DFT results

DFT-r2SCAN predicts that Ta3P6TeO24 (R3) has a conduction-band effective mass of 4.90 m₀.

r2SCAN+rVV10 shifted to the HSE06 gap predicts that Rb3ScBi2 (Ibam) has a refractive index along the a axis at 589 nm of 3.44, a refractive index along the b axis at 589 nm of 3.41 and a n (E ∥ c, λ = 589 nm) of 3.09.

r2SCAN+rVV10 gives CsLiBaI4 (P21/m) a Cs 5p electron count per atom (filled states) of 6.0, an occupied Cs 5p band center relative to the valence band maximum of -7.43 eV, a Ba 5p electron count per atom (filled states) of 6.0, an occupied Ba 5p band center relative to the valence band maximum of -12.42 eV, an I 5p electron count per atom (filled states) of 5.7 and an occupied I 5p band center relative to the valence band maximum of -1.23 eV.

DFT-r2SCAN gives SrTa2V2O11 (Cm) a Bader volume averaged over Sr sites of 17.3 Å3, a Bader volume averaged over Ta sites of 9.1 Å3, a Bader volume averaged over V sites of 7.7 Å3 and a Bader volume averaged over O sites of 16.5 Å3.

r2SCAN+U predicts that LaFe3(BO3)4 (R32) has a maximum spin moment within an atomic sphere of 4.03 Bohr magnetons.

r2SCAN+U gives CdNiPt2O6 (Cmmm) an E_f of -0.96 eV/atom.

r2SCAN+rVV10 predicts that Rb2Au2UTe4 (C2/m) has a minimum gold–tellurium bond distance d_min of 2.68 angstrom, a minimum uranium–tellurium bond distance d_min of 3.12 angstrom and a minimum rubidium–tellurium bond distance d_min of 3.69 angstrom.

DFT-HSE06 predicts that MnGaSn2S5 (Cmc21) has a theoretical energy band gap of 0.00 eV.

DFT-r2SCAN gives ScCuAl (P-62m) a 400–700 nm absorption cross section per volume of a sphere in water in the small-particle limit of 18 μm²/μm³ and a 700–1350 nm absorption cross section per volume of a sphere in water in the small-particle limit of 4.8 μm²/μm³.

r2SCAN+rVV10 predicts that Sr2GaBiSb (Pmmn) has a shear modulus G of 16.7 GPa, a tensile modulus of 42.8 GPa, a transverse contraction ratio of 0.28, a D_calc of 5.71 g/cm3, a bulk modulus under hydrostatic loading of 32.8 GPa and a universal elastic anisotropy (AU) of 0.45.

r2SCAN+rVV10 gives C7H4INO4 (P21/c) a theoretical smallest valence-to-conduction band separation at the same k-point of 2.13 eV and a theoretical band gap in the presence of spin-orbit coupling of 2.06 eV.

DFT-r2SCAN predicts that Y2PtAl6 (P-3m1) has a R(450 nm) of 54 %, a R(550 nm) of 58 %, a R(633 nm) of 58 % and a R(650 nm) of 57 %.

DFT-r2SCAN predicts that Sc6NiRh2 (Fmmm) has an average Sc Bader charge of 1.13 e, an average Ni Bader charge of -1.80 e and an average Rh Bader charge of -2.34 e.

DFT-r2SCAN gives MgS (R3m) a basal-plane hole effective mass of 3.0 m₀ and a hole effective mass along c of 1.0 m₀.

DFT-HSE06 gives Ba3Ag2Te4 (C2/m) a theoretical energy band gap of 2.03 eV.

r2SCAN+rVV10 gives CuSbTe2 (Pnma) a minimum copper–tellurium bond distance d_min of 2.54 angstrom and a minimum antimony–tellurium bond distance d_min of 2.82 angstrom.

r2SCAN+rVV10 gives C9H10Br2N2O3 (P-1) a m*_DOS (electrons) of 9.4 m₀, a NC (300 K) of 7.2e+20 cm^-3, an energy separation to the next conduction band of 0.03 eV, a hole effective mass mp* of 12 m₀, a mdh* of 9.2 m₀ and an effective density of states in the valence band at room temperature of 7e+20 cm^-3.

DFT-r2SCAN gives ScRuSn (P4/nmm) an imaginary part of the interband dielectric function at 3 eV of 13 and an imaginary part of the interband dielectric function at 5 eV of 7.0.

DFT-r2SCAN gives Ta2C (P-31m) an unscreened Drude plasma energy of 3.54 eV, a minimum unscreened ħω_p over polarizations of 3.26 eV, a lowest plasmon excitation energy of 22.77 eV, a solar absorptance of an opaque sample of 47 %, a luminous transmittance of a 10 nm thick film of 22 % and a width of the energy range where the principal components of Re ε differ in sign of 0.00 eV.

r2SCAN+rVV10 gives C9H7Cl2NO (P-1) a minimum carbon–chlorine bond distance d_min of 1.73 angstrom and a minimum hydrogen–chlorine bond distance d_min of 1.97 angstrom.

r2SCAN+rVV10 predicts that La4AsTeSe2 (P2/m) has a lightness in the CIE L*a*b* color space of 49, an a* of -10, a CIELAB b* of -9 and a C* of 13.

DFT-r2SCAN predicts that NbV4B6 (Cmmm) has a B0 of 289 GPa.

DFT-r2SCAN predicts that Ba3LaHf2O9 (P-3m1) has a net μ_spin (SOC) of 0.93 μB per formula unit.

r2SCAN+SOC predicts that CsYSiS4 (P21) has a VB spin splitting of 9 meV and a SOC-induced conduction-band spin splitting of 0.00 meV.